Computed values

Calculations on Ag2InGaTeSe3 (P1) with DFT (LDA) (remark: doubtful: it includes the strain energy of another functional's geometry) yield a mixing energy relative to Ag2In2TeSe3 and Ag2Ga2TeSe3 in the C2 structure of 1.239 meV/atom.